Computed values

[DFT (PBEsol)] ZrAuGe2 in C2/m, gallium on the gold site (Ga_Au), 1 in 8: substitution energy = -0.51 eV
[evGW0@r²SCAN] SrNi2As2O8 in R-3, nitrogen on the oxygen site (N_O) (4-fold site), 1 in 32: computed maximum gap around the Fermi energy = 3.412 eV, computed occupied-unoccupied gap = 3.412 eV